First-principles data

| crystal | space group | functional | remark | ΔH_f [eV atom⁻¹] | experimental value |
|---|---|---|---|---|---|
| MoSe2 | Pa-3 | AM05 | doubtful: it includes the strain energy of another functional's geometry | -0.11 | MoSe2 (P63/mmc): formation enthalpy -234.4 kJ/mol, or -0.8098 eV/atom (298 K, fluorine combustion calorimetry) |
| tetragonal TaNbWRu | #99 | SevenNet-0 (machine-learned potential) | - | -0.25 | - |
| monoclinic YScGa₂N₄ | #12 | PBEsol | - | -0.98 | - |
| NbNi2Zn | P4/mmm | LDA | - | -0.27 | - |